formula  symmetry  case  functional  remark  result
ordered CdGe0.5Si0.5P2  I-4  Ge on the Cd site (Ge_Cd), site 2a at 0 0 0  DFT-HSE06  -  (+1/+2) defect level above the top of the valence band 0.94 eV; (+1/+2) defect level below the bottom of the conduction band 1.15 eV; (0/+1) defect level above the top of the valence band 1.18 eV; (0/+1) defect level below the bottom of the conduction band 0.91 eV
AgScP2S6  P-31c  Br on S's site  r2SCAN+rVV10 with HSE06 band edges  further charges may be stable  (-1/+1) defect level above the top of the valence band 1.57 eV; (-1/+1) defect level below the bottom of the conduction band 1.39 eV
dithorium oxide phosphate (Th2O(PO4)2)  Cmce  Zr-for-Th substitution (Zr_Th)  r2SCAN with HSE06 band edges  -  (-1/0) defect level above the top of the valence band 5.94 eV; (-1/0) defect level below the bottom of the conduction band 1.01 eV
SrGeTeO6  P312  O vacancy (V_O)  r2SCAN with HSE06 band edges  further charges may be stable  (+1/+2) defect level above the top of the valence band 2.13 eV; (+1/+2) defect level below the bottom of the conduction band 3.00 eV; (0/+1) defect level above the top of the valence band 2.46 eV; (0/+1) defect level below the bottom of the conduction band 2.67 eV
β-tricalcium dinitride  -  Li in an interstitial position (Li_i)  DFT-HSE06  -  (0/+1) defect level above the top of the valence band 1.70 eV; (0/+1) defect level below the bottom of the conduction band 0.02 eV
Bi4V2O11  Cm  O vacancy, site 2a at 0.92 0 0.75  DD-RSH-CAM  further charges may be stable; The perfect crystal gains by a distortion that a defect or a carrier set off in another calculation, so it is probably unstable at 0 K, and these numbers are for the undistorted form  (+1/+2) defect level above the top of the valence band 1.55 eV; (+1/+2) defect level below the bottom of the conduction band 2.88 eV
BaAl2Te4  P4/nbm  interstitial Al  DD-RSH-CAM  further charges may be stable  (+1/+2) defect level above the top of the valence band 0.31 eV; (+1/+2) defect level below the bottom of the conduction band 2.29 eV; (0/+1) defect level above the top of the valence band 2.41 eV; (0/+1) defect level below the bottom of the conduction band 0.20 eV
LN-type zinc tin trioxide  -  H in an interstitial position (H_i)  DD-RSH-CAM  -  (0/+1) defect level above the top of the valence band 4.36 eV; (0/+1) defect level below the bottom of the conduction band 0.01 eV